Computed values

formula & system & functional & Wiberg bond order between the central Zr and the leaving O & IAO partial charge of the central Zr [e] & IAO charge on the leaving O [e] \\
\hline
second transition state of Zr-O bond breaking during aqueous etching of ZrO$_2$ with HF (modeled by the Zr(OH)$_2$F-OZr(OH)$_3$ cluster) & 3 further explicit waters, etchant at 1 mol/L, a path on which the metal first binds the new group; at this point: 2 H transfers & ωB97M-V/SMD//B3LYP-D4 & 0.75 & 1.79 & -0.88 \\
third transition state (TS3) on the pathway in which HF$_2$⁻ attacks Zr(OH)$_3$-OZr(OH)$_3$ (a cluster representing ZrO$_2$) in water and cleaves its Zr–O bond & 2 further explicit waters, etchant at 1 mol/L, a path on which the metal first binds the new group; at this point: H transfer & ωB97M-V/SMD//B3LYP-D4 & 0.54 & 1.81 & -0.89 \\